Relaxed structures from a DFT study of Ru substituting for Si at the coincidence interface of Si-terminated CoSi2(111) with Ta-terminated WC-type TaN(0001)

They can include metastable forms and reference structures, such as a clean host or a free molecule. Learned potentials proposed many of the starting structures, and made any amorphous part.

A periodic cell (Co35N36RuSi69Ta48), relaxed in r2SCAN with the first 45 atoms held:
189
Lattice="9.3964 3.255 0 -7.5171 6.51 0 -0.1639 0.9145 26.5371" pbc="T T T"
Si 1.687 0.742 0.128
Si -0.131 4.011 0.103
Si 3.576 4.045 0.129
Si 7.318 3.988 0.099
Si -3.946 4.058 0.101
Si -2.024 7.272 0.135
Si 1.707 7.274 0.096
N 1.868 2.199 21.622
N -0.972 2.737 21.575
N 6.531 3.838 21.599
N 3.727 4.382 21.619
N 0.939 4.903 21.608
N -1.88 5.462 21.583
N -4.708 6.033 21.604
N 5.61 6.568 21.572
N -2.832 8.194 21.626
N 2.803 7.103 21.67
N -0.011 7.632 21.677
N 1.852 9.805 21.669
Ta 0.573 3.221 23.025
Ta 5.259 4.99 23.018
Ta -3.072 6.56 23.031
Ta -2.212 3.837 23.082
Ta 8.086 4.396 23.073
Ta 2.438 5.461 23.113
Ta -0.325 5.97 23.085
Ta -5.94 7.055 23.11
Ta 4.397 7.661 23.074
Ta -1.253 8.77 23.114
Ta 3.425 2.756 23.169
Ta 1.547 8.18 23.328
Si 5.187 3.729 25.204
Si 1.699 3.808 25.207
Si 3.328 7.011 25.234
Si -0.369 7.232 25.238
Si -4.138 7.261 25.209
Si 1.672 10.322 25.232
Si -2.219 3.852 25.54
Co -0.35 2.758 25.626
Co -2.204 6.015 25.647
Co 5.301 6.028 25.629
Co -5.937 5.936 25.697
Co 1.456 6.027 25.702
Co -0.284 9.345 25.703
Co 3.421 2.764 26.134
Si -0.161 1.892 1.582
Si -5.788 5.145 1.591
Si -2.019 5.16 1.586
Si 1.718 5.158 1.596
Si 5.476 5.162 1.579
Si -0.145 8.418 1.596
Si 3.616 1.917 1.796
Co 1.698 0.804 2.379
Co -3.896 4.08 2.353
Co -0.155 4.074 2.361
Co 3.608 4.115 2.395
Co 7.358 4.088 2.357
Co -1.991 7.324 2.4
Co 1.735 7.336 2.36
Si -2.026 3.006 3.175
Si 1.721 3.005 3.173
Si 5.503 3.018 3.201
Si -0.121 6.247 3.186
Si -3.9 6.251 3.153
Si 3.62 6.281 3.162
Si 1.704 9.507 3.18
Si 1.736 0.883 4.688
Si -3.872 4.135 4.675
Si 3.628 4.125 4.701
Si -0.133 4.158 4.685
Si 7.384 4.154 4.678
Si -1.991 7.42 4.709
Si 1.751 7.403 4.681
Co -3.871 6.329 5.44
Co 3.644 6.298 5.447
Co 1.729 3.049 5.467
Co -1.994 3.067 5.488
Co 5.534 3.088 5.525
Co -0.12 6.344 5.492
Co 1.724 9.591 5.482
Si -5.758 5.233 6.124
Si 3.637 1.996 6.201
Si 1.76 5.232 6.207
Si -1.993 5.256 6.24
Si -0.132 1.995 6.311
Si 5.534 5.254 6.29
Si -0.126 8.511 6.315
Si 1.742 3.114 7.746
Si 3.708 6.339 7.724
Si -3.784 6.431 7.727
Si -1.969 3.115 7.763
Si 5.588 3.162 7.84
Si -0.133 6.378 7.782
Si 1.752 9.659 7.758
Co -5.68 5.299 8.374
Co 3.684 2.115 8.496
Co -1.976 5.299 8.528
Co 1.798 5.263 8.509
Co -0.127 2.041 8.709
Co 5.568 5.362 8.686
Co -0.064 8.565 8.729
Si 1.867 7.431 9.001
Si -5.709 7.463 9.057
Si -0.058 4.285 9.318
Si -3.898 4.341 9.351
Si 3.644 4.277 9.376
Si -2.052 7.44 9.401
Si 7.393 4.238 9.454
Ru -1.952 3.296 10.353
Si -5.805 5.365 10.624
Si 3.464 2.122 10.719
Si 1.623 5.461 10.786
Si -0.491 8.791 10.923
Si 5.298 5.426 10.983
Co 1.541 7.782 11.123
Co 1.406 1.098 11.224
Co -2.316 7.585 11.824
Co -4.073 4.255 11.925
Co 3.409 4.465 11.865
Co 7.039 4.294 11.983
Si -2.069 5.317 12.013
Si -0.483 2.326 12.06
Si 1.771 3.067 12.238
Si 5.148 3.229 12.235
Co 0.017 4.552 12.193
Si -4.405 6.582 12.177
Si 3.222 6.728 12.229
Si -0.09 6.848 12.212
Si 1.628 9.704 12.222
Ta 3.437 2.728 14.3
Ta -2.229 3.792 14.273
Ta 5.281 4.935 14.253
Ta 2.436 5.38 14.32
Ta -5.994 7.101 14.281
Ta 1.547 8.082 14.288
Ta -1.24 8.646 14.306
Ta 8.101 4.332 14.37
Ta -3.142 6.494 14.358
Ta 4.367 7.633 14.372
Ta 0.546 3.235 14.463
Ta -0.373 5.903 14.465
N 1.863 2.175 15.817
N -0.993 2.704 15.843
N 6.526 3.806 15.779
N 3.719 4.346 15.772
N -1.933 5.404 15.85
N -4.735 6.002 15.804
N 5.595 6.527 15.792
N 2.786 7.041 15.792
N -0.016 7.593 15.822
N -2.822 8.145 15.796
N 1.856 9.752 15.793
N 0.904 4.877 15.871
Ta 3.424 2.725 17.246
Ta 5.292 4.894 17.23
Ta 0.599 3.261 17.289
Ta -2.233 3.803 17.255
Ta 8.11 4.343 17.262
Ta 2.479 5.438 17.263
Ta -0.342 5.981 17.293
Ta -3.163 6.527 17.262
Ta -5.979 7.063 17.254
Ta 4.349 7.609 17.256
Ta 1.541 8.149 17.263
Ta -1.278 8.694 17.251
N 1.862 2.185 18.716
N -0.975 2.725 18.714
N 6.545 3.815 18.703
N 3.732 4.36 18.705
N 0.921 4.905 18.726
N -1.907 5.445 18.716
N -4.727 5.993 18.71
N 5.605 6.532 18.699
N 2.789 7.078 18.725
N -0.02 7.622 18.731
N -2.842 8.166 18.711
N 1.853 9.778 18.723
Ta 5.296 4.912 20.148
Ta 3.424 2.744 20.18
Ta 0.608 3.28 20.165
Ta -2.218 3.827 20.155
Ta 8.115 4.361 20.171
Ta 2.486 5.459 20.184
Ta -0.326 5.999 20.184
Ta -3.153 6.547 20.16
Ta -5.977 7.082 20.182
Ta 4.356 7.635 20.17
Ta 1.544 8.169 20.226
Ta -1.274 8.71 20.182

A periodic cell (Co35N36RuSi69Ta48), relaxed in r2SCAN with the first 45 atoms held:
189
Lattice="9.3964 3.255 0 -7.5171 6.51 0 -0.1639 0.9145 26.5371" pbc="T T T"
Si 1.687 0.742 0.128
Si -0.131 4.011 0.103
Si 3.576 4.045 0.129
Si 7.318 3.988 0.099
Si -3.946 4.058 0.101
Si -2.024 7.272 0.135
Si 1.707 7.274 0.096
N 1.868 2.199 21.622
N -0.972 2.737 21.575
N 6.531 3.838 21.599
N 3.727 4.382 21.619
N 0.939 4.903 21.608
N -1.88 5.462 21.583
N -4.708 6.033 21.604
N 5.61 6.568 21.572
N -2.832 8.194 21.626
N 2.803 7.103 21.67
N -0.011 7.632 21.677
N 1.852 9.805 21.669
Ta 0.573 3.221 23.025
Ta 5.259 4.99 23.018
Ta -3.072 6.56 23.031
Ta -2.212 3.837 23.082
Ta 8.086 4.396 23.073
Ta 2.438 5.461 23.113
Ta -0.325 5.97 23.085
Ta -5.94 7.055 23.11
Ta 4.397 7.661 23.074
Ta -1.253 8.77 23.114
Ta 3.425 2.756 23.169
Ta 1.547 8.18 23.328
Si 5.187 3.729 25.204
Si 1.699 3.808 25.207
Si 3.328 7.011 25.234
Si -0.369 7.232 25.238
Si -4.138 7.261 25.209
Si 1.672 10.322 25.232
Si -2.219 3.852 25.54
Co -0.35 2.758 25.626
Co -2.204 6.015 25.647
Co 5.301 6.028 25.629
Co -5.937 5.936 25.697
Co 1.456 6.027 25.702
Co -0.284 9.345 25.703
Co 3.421 2.764 26.134
Si -0.162 1.744 1.581
Si -2.019 5.01 1.588
Si 1.721 5.009 1.595
Si 5.481 5.022 1.582
Si -0.136 8.267 1.593
Si 3.604 8.26 1.589
Si 3.618 1.716 1.798
Co -3.912 3.915 2.353
Co -0.147 3.893 2.355
Co 3.619 3.937 2.385
Co 7.36 3.913 2.353
Co -5.825 7.143 2.387
Co -1.974 7.141 2.403
Co 1.742 7.156 2.37
Si -2.033 2.813 3.149
Si 1.738 2.809 3.178
Si 5.506 2.806 3.181
Si -0.109 6.034 3.192
Si -3.896 6.056 3.167
Si 3.627 6.073 3.199
Si 1.709 9.304 3.161
Si -3.893 3.802 4.673
Si -0.115 3.778 4.673
Si 3.654 3.786 4.699
Si 7.381 3.781 4.675
Si -5.759 7.046 4.689
Si -1.962 7.021 4.71
Si 1.776 7.026 4.696
Co -2.03 2.696 5.438
Co 1.795 2.695 5.476
Co 5.522 2.669 5.486
Co -0.073 5.913 5.496
Co 3.657 5.92 5.533
Co -3.869 5.973 5.459
Co 1.755 9.189 5.458
Si -0.125 1.613 6.115
Si -1.991 4.85 6.199
Si -0.105 8.074 6.244
Si 3.657 8.108 6.187
Si 3.66 1.584 6.305
Si 1.791 4.826 6.314
Si 5.526 4.813 6.284
Si -2.028 2.528 7.722
Si 1.82 2.562 7.749
Si -3.837 5.849 7.739
Si 1.798 8.96 7.744
Si 5.541 2.547 7.757
Si 3.679 5.734 7.85
Si -0.073 5.832 7.785
Co -0.117 1.403 8.364
Co -2.009 4.708 8.504
Co 3.724 7.901 8.484
Co -0.089 7.962 8.53
Co 5.588 4.643 8.682
Co 1.788 4.668 8.72
Co -3.834 7.988 8.696
Si -0.164 3.567 9.001
Si -5.743 6.857 9.051
Si -1.926 6.793 9.313
Si -3.782 3.592 9.376
Si 7.552 3.585 9.351
Si 1.8 6.936 9.401
Si 3.705 3.622 9.451
Ru 5.667 2.399 10.355
Si -0.001 1.426 10.621
Si 3.816 8.041 10.714
Si -1.758 4.71 10.782
Si 2.176 4.869 10.923
Si 5.756 4.802 10.973
Co 0.285 3.612 11.128
Co -5.444 7.059 11.228
Co 2.053 7.048 11.825
Co -3.513 3.641 11.858
Co 7.55 3.724 11.898
Co 3.909 3.838 11.996
Si -0.045 7.966 12.006
Si -3.425 8.076 12.047
Si 1.907 2.561 12.217
Si -1.46 2.669 12.229
Si 0.299 5.492 12.211
Si -3.923 5.754 12.238
Si 3.939 6.008 12.235
Co -1.75 6.54 12.192
Si 2.198 9.357 12.183
Ta 0.53 3.398 14.282
Ta -2.253 3.973 14.325
Ta 5.34 4.987 14.252
Ta 2.418 5.527 14.3
Ta -5.939 7.165 14.281
Ta 4.35 7.695 14.298
Ta -1.293 8.809 14.276
Ta 3.407 2.851 14.373
Ta 8.132 4.427 14.361
Ta 1.509 8.245 14.363
Ta -0.397 6.147 14.472
Ta -3.161 6.688 14.464
N 1.826 2.28 15.79
N -0.99 2.829 15.785
N 6.558 3.909 15.791
N 3.736 4.466 15.779
N 0.892 4.984 15.817
N -4.741 6.065 15.816
N 5.603 6.625 15.771
N 2.769 7.138 15.797
N -2.854 8.275 15.846
N 1.869 9.862 15.805
N -1.924 5.544 15.874
N -0.043 7.738 15.857
Ta 0.591 3.346 17.245
Ta 5.292 4.979 17.229
Ta 2.474 5.518 17.25
Ta 4.346 7.684 17.245
Ta 3.408 2.815 17.264
Ta -2.227 3.89 17.254
Ta 8.114 4.435 17.253
Ta -0.343 6.064 17.296
Ta -3.171 6.607 17.291
Ta -5.988 7.145 17.253
Ta 1.537 8.232 17.279
Ta -1.284 8.786 17.265
N 1.851 2.245 18.709
N -0.97 2.786 18.703
N 6.548 3.878 18.703
N 3.727 4.423 18.707
N 0.917 4.958 18.714
N -1.905 5.499 18.723
N -4.734 6.043 18.712
N 5.603 6.589 18.697
N 2.788 7.131 18.723
N -0.022 7.68 18.739
N -2.846 8.227 18.724
N 1.852 9.838 18.726
Ta 5.294 4.944 20.148
Ta 3.42 2.775 20.183
Ta 0.605 3.311 20.155
Ta -2.218 3.857 20.153
Ta 8.114 4.393 20.168
Ta 2.484 5.489 20.181
Ta -0.326 6.029 20.185
Ta -3.155 6.576 20.167
Ta -5.979 7.112 20.181
Ta 4.356 7.663 20.169
Ta 1.543 8.198 20.229
Ta -1.276 8.74 20.187

A periodic cell (Co35N36RuSi69Ta48), relaxed in r2SCAN with the first 45 atoms held:
189
Lattice="9.3964 3.255 0 -7.5171 6.51 0 -0.1639 0.9145 26.5371" pbc="T T T"
Si 1.687 0.742 0.128
Si -0.131 4.011 0.103
Si 3.576 4.045 0.129
Si 7.318 3.988 0.099
Si -3.946 4.058 0.101
Si -2.024 7.272 0.135
Si 1.707 7.274 0.096
N 1.868 2.199 21.622
N -0.972 2.737 21.575
N 6.531 3.838 21.599
N 3.727 4.382 21.619
N 0.939 4.903 21.608
N -1.88 5.462 21.583
N -4.708 6.033 21.604
N 5.61 6.568 21.572
N -2.832 8.194 21.626
N 2.803 7.103 21.67
N -0.011 7.632 21.677
N 1.852 9.805 21.669
Ta 0.573 3.221 23.025
Ta 5.259 4.99 23.018
Ta -3.072 6.56 23.031
Ta -2.212 3.837 23.082
Ta 8.086 4.396 23.073
Ta 2.438 5.461 23.113
Ta -0.325 5.97 23.085
Ta -5.94 7.055 23.11
Ta 4.397 7.661 23.074
Ta -1.253 8.77 23.114
Ta 3.425 2.756 23.169
Ta 1.547 8.18 23.328
Si 5.187 3.729 25.204
Si 1.699 3.808 25.207
Si 3.328 7.011 25.234
Si -0.369 7.232 25.238
Si -4.138 7.261 25.209
Si 1.672 10.322 25.232
Si -2.219 3.852 25.54
Co -0.35 2.758 25.626
Co -2.204 6.015 25.647
Co 5.301 6.028 25.629
Co -5.937 5.936 25.697
Co 1.456 6.027 25.702
Co -0.284 9.345 25.703
Co 3.421 2.764 26.134
Si -0.131 1.821 1.574
Si -5.76 5.08 1.585
Si -1.987 5.084 1.577
Si 1.745 5.088 1.586
Si 5.506 5.097 1.571
Si -0.121 8.346 1.582
Si 3.654 1.817 1.793
Co -3.863 4.001 2.341
Co 7.391 4.006 2.34
Co 1.76 7.253 2.342
Co 1.735 0.722 2.38
Co -0.111 3.983 2.35
Co 3.642 4.03 2.373
Co -1.953 7.226 2.386
Si 3.655 6.191 3.128
Si 1.744 9.409 3.129
Si -1.982 2.908 3.151
Si 1.772 2.906 3.165
Si 5.54 2.911 3.152
Si -0.079 6.14 3.163
Si -3.856 6.151 3.169
Si -3.794 3.975 4.657
Si -0.045 3.969 4.672
Si 3.713 3.971 4.679
Si 7.46 3.972 4.655
Si -5.671 7.225 4.688
Si -1.919 7.213 4.687
Si 1.82 7.223 4.655
Co 5.589 2.867 5.436
Co 3.719 6.152 5.401
Co 1.834 9.394 5.405
Co -1.915 2.882 5.452
Co 1.852 2.88 5.46
Co -3.776 6.133 5.47
Co -0.037 6.134 5.458
Si -0.024 1.802 6.218
Si -1.894 5.037 6.248
Si 1.854 5.05 6.195
Si 5.601 5.043 6.172
Si -0.046 8.303 6.212
Si 3.743 8.306 6.194
Si 3.734 1.782 6.252
Si 1.898 9.374 7.617
Si -1.829 2.838 7.734
Si 5.637 2.835 7.718
Si 1.893 2.855 7.743
Si -0.001 6.115 7.737
Si 3.784 6.123 7.66
Si -3.702 6.097 7.755
Co 0.045 1.745 8.52
Co 5.596 5 8.469
Co 1.925 5.061 8.504
Co 0.005 8.317 8.55
Co 3.808 8.27 8.525
Co 3.803 1.742 8.598
Co -1.792 4.994 8.604
Si 1.905 7.188 9.083
Si -3.623 3.86 9.221
Si 3.709 3.885 9.266
Si 7.49 4.066 9.283
Si -5.559 7.221 9.283
Si -1.84 7.157 9.335
Si 0.142 3.88 9.356
Ru 1.891 9.321 10.103
Si 5.493 4.837 10.666
Si 2.031 5.327 10.711
Si 4.185 8.04 10.721
Si -0.233 8.44 10.807
Si -1.528 4.897 10.87
Si -3.778 8.083 10.857
Co 3.399 3.877 11.792
Co 7.207 4.021 11.786
Co -1.736 7.105 11.848
Co -3.258 3.381 11.856
Co 0.533 4.255 11.908
Co -5.356 6.663 11.854
Co 2.458 7.584 12.038
Si 5.282 2.836 12.225
Si -3.388 5.558 12.206
Si 3.985 6.024 12.165
Si 0.502 6.575 12.215
Si 1.762 2.34 12.282
Si -1.102 2.75 12.282
Si 1.796 9.817 12.389
Ta 5.283 4.905 14.219
Ta 2.386 5.483 14.224
Ta 4.342 7.701 14.236
Ta 3.403 2.798 14.364
Ta 0.516 3.312 14.396
Ta -2.292 3.876 14.363
Ta 8.094 4.379 14.408
Ta -0.438 6.005 14.414
Ta -3.185 6.629 14.411
Ta -6.004 7.157 14.397
Ta 1.507 8.159 14.393
Ta -1.264 8.705 14.398
N 1.836 2.24 15.843
N -1.012 2.775 15.845
N 6.524 3.853 15.821
N 3.707 4.411 15.763
N 0.881 4.929 15.818
N -4.761 6.031 15.818
N 5.569 6.564 15.764
N 2.772 7.096 15.775
N -1.974 5.485 15.864
N -0.041 7.62 15.87
N -2.852 8.231 15.856
N 1.825 9.813 15.854
Ta 5.273 4.942 17.229
Ta 2.464 5.477 17.237
Ta 4.331 7.645 17.236
Ta 3.402 2.776 17.273
Ta 0.58 3.308 17.281
Ta -2.251 3.851 17.268
Ta 8.096 4.392 17.286
Ta -0.36 6.015 17.29
Ta -3.185 6.571 17.285
Ta -6 7.106 17.286
Ta 1.525 8.184 17.293
Ta -1.293 8.735 17.289
N 1.847 2.219 18.728
N -0.984 2.759 18.721
N 6.533 3.849 18.714
N 3.718 4.396 18.707
N 0.91 4.934 18.717
N -1.917 5.474 18.723
N -4.741 6.014 18.716
N 5.588 6.563 18.699
N 2.781 7.1 18.722
N -0.03 7.644 18.745
N -2.856 8.197 18.73
N 1.841 9.806 18.742
Ta 3.417 2.761 20.189
Ta 0.601 3.298 20.165
Ta -2.225 3.843 20.158
Ta 8.108 4.377 20.179
Ta 5.288 4.93 20.151
Ta 2.479 5.474 20.18
Ta -0.331 6.013 20.186
Ta -3.16 6.561 20.169
Ta -5.983 7.097 20.191
Ta 4.35 7.648 20.169
Ta 1.539 8.181 20.234
Ta -1.28 8.725 20.193

A periodic cell (Co35N36Si70Ta48), relaxed in r2SCAN with the first 45 atoms held:
189
Lattice="9.3964 3.255 0 -7.5171 6.51 0 -0.1639 0.9145 26.5371" pbc="T T T"
Si 1.687 0.742 0.128
Si -0.131 4.011 0.103
Si 3.576 4.045 0.129
Si 7.318 3.988 0.099
Si -3.946 4.058 0.101
Si -2.024 7.272 0.135
Si 1.707 7.274 0.096
N 1.868 2.199 21.622
N -0.972 2.737 21.575
N 6.531 3.838 21.599
N 3.727 4.382 21.619
N 0.939 4.903 21.608
N -1.88 5.462 21.583
N -4.708 6.033 21.604
N 5.61 6.568 21.572
N -2.832 8.194 21.626
N 2.803 7.103 21.67
N -0.011 7.632 21.677
N 1.852 9.805 21.669
Ta 0.573 3.221 23.025
Ta 5.259 4.99 23.018
Ta -3.072 6.56 23.031
Ta -2.212 3.837 23.082
Ta 8.086 4.396 23.073
Ta 2.438 5.461 23.113
Ta -0.325 5.97 23.085
Ta -5.94 7.055 23.11
Ta 4.397 7.661 23.074
Ta -1.253 8.77 23.114
Ta 3.425 2.756 23.169
Ta 1.547 8.18 23.328
Si 5.187 3.729 25.204
Si 1.699 3.808 25.207
Si 3.328 7.011 25.234
Si -0.369 7.232 25.238
Si -4.138 7.261 25.209
Si 1.672 10.322 25.232
Si -2.219 3.852 25.54
Co -0.35 2.758 25.626
Co -2.204 6.015 25.647
Co 5.301 6.028 25.629
Co -5.937 5.936 25.697
Co 1.456 6.027 25.702
Co -0.284 9.345 25.703
Co 3.421 2.764 26.134
Si -0.137 1.846 1.572
Si -5.769 5.094 1.579
Si -1.997 5.107 1.577
Si 1.735 5.103 1.583
Si 5.495 5.115 1.566
Si -0.13 8.368 1.578
Si 3.649 1.846 1.79
Co -3.872 4.021 2.341
Co 7.379 4.037 2.335
Co 1.747 7.268 2.333
Co 1.73 0.746 2.366
Co -0.128 4.013 2.359
Co 3.631 4.05 2.378
Co -1.96 7.256 2.386
Si 3.641 6.213 3.121
Si 1.729 9.435 3.105
Si -1.997 2.938 3.166
Si 1.752 2.932 3.16
Si 5.531 2.944 3.162
Si -3.865 6.179 3.156
Si -0.095 6.173 3.18
Si 7.436 4.036 4.643
Si 1.791 7.265 4.635
Si -3.816 4.015 4.651
Si -0.084 4.032 4.678
Si 3.684 4.003 4.682
Si -5.695 7.269 4.661
Si -1.944 7.281 4.68
Co -3.796 6.187 5.449
Co 3.685 6.186 5.389
Co 1.804 9.443 5.36
Co -1.95 2.938 5.487
Co 1.8 2.909 5.452
Co 5.589 2.936 5.456
Co -0.075 6.215 5.495
Si -5.674 5.091 6.112
Si -0.075 1.851 6.219
Si 3.711 1.855 6.21
Si 1.809 5.093 6.158
Si 5.565 5.104 6.209
Si -0.07 8.377 6.246
Si -1.922 5.098 6.261
Si 1.893 9.418 7.504
Si 3.704 6.161 7.639
Si 1.816 2.924 7.728
Si 5.646 2.974 7.742
Si -3.7 6.194 7.718
Si -1.908 2.927 7.772
Si -0.069 6.233 7.78
Co 1.819 5.09 8.445
Co 3.777 8.343 8.42
Co 3.819 1.879 8.53
Co 5.502 5.127 8.544
Co -0.051 1.777 8.576
Co -1.863 5.105 8.647
Co 0.051 8.506 8.689
Si 1.901 7.221 9.015
Si -5.515 7.303 9.037
Si -3.695 3.986 9.232
Si 3.618 4 9.278
Si 0.005 3.983 9.417
Si -1.88 7.282 9.381
Si 7.279 4.243 9.488
Si 1.839 9.666 9.854
Si 1.809 5.379 10.635
Si 4.079 8.09 10.682
Si 3.564 1.743 10.775
Si 5.245 5.068 10.801
Si -0.367 8.608 10.945
Si -1.8 5.074 10.969
Co 1.897 7.84 11.221
Co -5.852 6.925 11.259
Co 3.243 4.092 11.828
Co -2.017 7.242 11.847
Co -3.601 3.685 11.942
Co 6.972 4.182 11.919
Co 0.332 4.355 11.905
Si 1.608 2.45 12.202
Si 3.542 6.355 12.235
Si 0.274 6.66 12.174
Si -1.328 2.88 12.257
Si 5.097 2.971 12.254
Si -3.999 6.008 12.258
Si 1.575 9.86 12.338
Ta 5.252 4.926 14.217
Ta 3.381 2.777 14.346
Ta 2.4 5.427 14.339
Ta -5.968 7.106 14.264
Ta 1.542 8.132 14.318
Ta 0.505 3.294 14.392
Ta -2.282 3.88 14.423
Ta 8.076 4.393 14.414
Ta -0.411 5.991 14.414
Ta 4.373 7.644 14.367
Ta -1.252 8.718 14.356
Ta -3.113 6.589 14.473
N 1.831 2.205 15.807
N 6.518 3.85 15.806
N 3.7 4.385 15.788
N -4.737 6.024 15.825
N 5.579 6.552 15.818
N 2.779 7.073 15.807
N -0.021 7.631 15.838
N 1.841 9.796 15.797
N -1.006 2.76 15.863
N 0.878 4.905 15.852
N -1.941 5.469 15.908
N -2.841 8.219 15.851
Ta 5.278 4.926 17.243
Ta 3.406 2.759 17.266
Ta 0.585 3.29 17.282
Ta -2.239 3.837 17.293
Ta 8.104 4.377 17.278
Ta 2.466 5.465 17.266
Ta -0.349 6.011 17.297
Ta -3.175 6.564 17.302
Ta -5.993 7.093 17.258
Ta 4.336 7.638 17.265
Ta 1.532 8.178 17.272
Ta -1.286 8.728 17.276
N 1.85 2.206 18.72
N -0.976 2.747 18.726
N 6.539 3.839 18.714
N 3.722 4.383 18.713
N 0.912 4.924 18.726
N -1.908 5.469 18.735
N -4.739 6.012 18.721
N 5.594 6.552 18.714
N 2.781 7.097 18.732
N -0.023 7.642 18.739
N -2.85 8.193 18.731
N 1.847 9.799 18.73
Ta 3.418 2.756 20.188
Ta 0.604 3.292 20.166
Ta -2.221 3.839 20.165
Ta 8.111 4.372 20.177
Ta 5.291 4.924 20.155
Ta 2.481 5.47 20.187
Ta -0.328 6.011 20.189
Ta -3.157 6.559 20.172
Ta -5.981 7.094 20.186
Ta 4.351 7.645 20.176
Ta 1.541 8.18 20.231
Ta -1.277 8.721 20.19

A periodic cell (Co35N36RuSi69Ta48), relaxed in r2SCAN with the first 45 atoms held:
189
Lattice="9.3964 3.255 0 -7.5171 6.51 0 -0.1639 0.9145 26.5371" pbc="T T T"
Si 1.687 0.742 0.128
Si -0.131 4.011 0.103
Si 3.576 4.045 0.129
Si 7.318 3.988 0.099
Si -3.946 4.058 0.101
Si -2.024 7.272 0.135
Si 1.707 7.274 0.096
N 1.868 2.199 21.622
N -0.972 2.737 21.575
N 6.531 3.838 21.599
N 3.727 4.382 21.619
N 0.939 4.903 21.608
N -1.88 5.462 21.583
N -4.708 6.033 21.604
N 5.61 6.568 21.572
N -2.832 8.194 21.626
N 2.803 7.103 21.67
N -0.011 7.632 21.677
N 1.852 9.805 21.669
Ta 0.573 3.221 23.025
Ta 5.259 4.99 23.018
Ta -3.072 6.56 23.031
Ta -2.212 3.837 23.082
Ta 8.086 4.396 23.073
Ta 2.438 5.461 23.113
Ta -0.325 5.97 23.085
Ta -5.94 7.055 23.11
Ta 4.397 7.661 23.074
Ta -1.253 8.77 23.114
Ta 3.425 2.756 23.169
Ta 1.547 8.18 23.328
Si 5.187 3.729 25.204
Si 1.699 3.808 25.207
Si 3.328 7.011 25.234
Si -0.369 7.232 25.238
Si -4.138 7.261 25.209
Si 1.672 10.322 25.232
Si -2.219 3.852 25.54
Co -0.35 2.758 25.626
Co -2.204 6.015 25.647
Co 5.301 6.028 25.629
Co -5.937 5.936 25.697
Co 1.456 6.027 25.702
Co -0.284 9.345 25.703
Co 3.421 2.764 26.134
Si -0.166 1.852 1.573
Si -5.802 5.108 1.585
Si -2.031 5.115 1.58
Si 1.71 5.118 1.587
Si 5.47 5.125 1.575
Si -0.155 8.377 1.588
Si 3.602 1.861 1.792
Co -3.914 4.035 2.342
Co -0.161 4.023 2.345
Co 7.354 4.042 2.342
Co 1.685 0.756 2.379
Co 3.599 4.069 2.38
Co -2.002 7.266 2.386
Co 1.717 7.287 2.35
Si -2.039 2.953 3.149
Si 1.712 2.95 3.158
Si 5.491 2.956 3.153
Si -3.914 6.195 3.157
Si -0.134 6.183 3.162
Si 3.602 6.231 3.151
Si 1.693 9.449 3.159
Si 1.727 0.786 4.685
Si -3.913 4.048 4.66
Si -0.149 4.042 4.666
Si 3.615 4.045 4.684
Si 7.368 4.058 4.661
Si -2.02 7.302 4.692
Si 1.726 7.298 4.672
Co -2.036 2.978 5.442
Co 1.736 2.959 5.445
Co 5.505 2.969 5.437
Co -3.901 6.22 5.445
Co 3.607 6.21 5.435
Co 1.721 9.473 5.45
Co -0.146 6.208 5.457
Si -0.155 1.886 6.194
Si 3.624 1.887 6.211
Si -2.024 5.141 6.244
Si 1.731 5.129 6.222
Si 5.495 5.138 6.235
Si -0.144 8.38 6.225
Si 3.612 8.384 6.183
Si -2.036 3.003 7.72
Si 1.744 2.973 7.733
Si 5.529 2.987 7.712
Si 3.611 6.206 7.713
Si -3.866 6.263 7.727
Si 1.743 9.48 7.738
Si -0.142 6.211 7.755
Co -0.18 1.925 8.504
Co 3.673 1.938 8.527
Co 1.741 5.122 8.542
Co -0.137 8.383 8.542
Co 3.678 8.372 8.473
Co 5.499 5.146 8.556
Co -2.036 5.157 8.59
Si -5.772 7.328 9.101
Si 1.78 7.307 9.234
Si 7.383 4.042 9.316
Si -0.155 4.083 9.348
Si -2.013 7.331 9.35
Si -3.872 4.059 9.382
Si 3.61 4.08 9.39
Si 3.66 8.43 10.712
Si -0.167 1.921 10.751
Si 3.604 1.91 10.775
Si 1.719 5.125 10.804
Si -2.004 5.228 10.845
Si -0.079 8.38 10.779
Ru 5.515 5.234 10.884
Co -5.827 7.351 11.307
Co 1.899 7.322 11.532
Co 7.394 3.907 11.717
Co -0.197 4.165 11.797
Co 3.49 4.09 11.857
Co -2.065 7.325 11.895
Si 5.373 3.039 12.131
Co -3.652 4.173 12.113
Si 3.782 6.309 12.13
Si 0.034 6.436 12.14
Si 1.691 2.86 12.237
Si -4.187 6.354 12.25
Si 1.853 9.537 12.236
Si -1.908 2.746 12.254
Ta 5.305 4.93 14.137
Ta 3.437 2.765 14.294
Ta 8.124 4.345 14.343
Ta 2.449 5.46 14.273
Ta -5.96 7.125 14.281
Ta 0.536 3.307 14.427
Ta -2.219 3.889 14.445
Ta -3.103 6.533 14.437
Ta 4.357 7.684 14.359
Ta 1.537 8.111 14.358
Ta -1.224 8.671 14.352
Ta -0.383 5.96 14.465
N 3.741 4.382 15.725
N 1.865 2.218 15.799
N 6.546 3.837 15.767
N -4.725 6.02 15.829
N 5.59 6.553 15.793
N 2.792 7.07 15.816
N -2.821 8.184 15.836
N 1.862 9.788 15.799
N -0.987 2.733 15.853
N 0.917 4.906 15.873
N -1.916 5.456 15.928
N -0.015 7.619 15.87
Ta 3.428 2.753 17.245
Ta 5.295 4.919 17.215
Ta 0.607 3.284 17.283
Ta -2.226 3.823 17.292
Ta 8.118 4.37 17.259
Ta 2.486 5.459 17.253
Ta -0.33 6.003 17.314
Ta -3.162 6.557 17.294
Ta -5.976 7.091 17.256
Ta 4.351 7.631 17.261
Ta 1.546 8.174 17.282
Ta -1.275 8.723 17.27
N 1.865 2.203 18.717
N -0.965 2.739 18.723
N 6.549 3.837 18.704
N 3.736 4.378 18.702
N 0.928 4.919 18.729
N -1.9 5.464 18.737
N -4.728 6.009 18.72
N 5.603 6.544 18.707
N 2.793 7.091 18.731
N -0.014 7.639 18.745
N -2.841 8.188 18.725
N 1.857 9.798 18.729
Ta 5.297 4.921 20.146
Ta 3.425 2.755 20.181
Ta 0.611 3.289 20.165
Ta -2.216 3.835 20.163
Ta 8.116 4.37 20.172
Ta 2.489 5.467 20.183
Ta -0.322 6.008 20.191
Ta -3.152 6.557 20.17
Ta -5.975 7.092 20.184
Ta 4.358 7.643 20.174
Ta 1.546 8.178 20.231
Ta -1.272 8.72 20.187
